DFT results

Cs2HgCl4 (P21); GGA-PBEsol (remark: doubtful); directionally averaged hole effective mass (harmonic mean) 1.414 m0
Na₂In₂S₃ (No. 12); RPBE; directionally averaged hole effective mass (harmonic mean) 0.664 m0
Al₃P₂As (No. 119); GGA-PBE; directionally averaged hole effective mass (harmonic mean) 0.306 m0
ordered W₀.₅Mo₀.₅Se₂ (No. 187), under biaxial strain of +1.5% in the (0001) plane, other dimensions fixed; PBE+D3(BJ); directionally averaged hole effective mass (harmonic mean) 0.821 m0; E_strain 6.008 meV per atom; direction-averaged in-plane stress σip (positive for tension) 3.268 GPa